| crystal | system | method | remark | magnitude of ΔV across a lone BiTeI layer on this lattice [V] | change in the electrostatic potential offset (upper vacuum plateau minus lower) [mV] | switchable vertical polarization in 2D (half the absolute difference in areal dipole density between the two states) [pC/m] | Eb (AbC BaC stacking) [meV Å⁻²] | energy barrier to interlayer sliding away from AbC BaC stacking [meV per unit cell] | sliding energy barrier per unit area, starting from AbC BaC stacking [meV Å⁻²] |
|---|---|---|---|---|---|---|---|---|---|
| a bilayer of BiTeI (Te-Bi-I from the bottom) sliding from AbC AcB to AbC BaC stacking | sites lettered from the bottom, anions in capitals | r2SCAN+rVV10 | not checked against measurements | 0.380 | -28.2 | 0.125 | 13.70 | 20.08 | 1.224 |